{"compound": "Al₄PdRuY₂", "space_group": "Amm2", "method": "r2SCAN meta-GGA", "imaginary part of the interband dielectric function at 3 eV": 13, "imaginary part of the interband dielectric function at 5 eV": 7.3}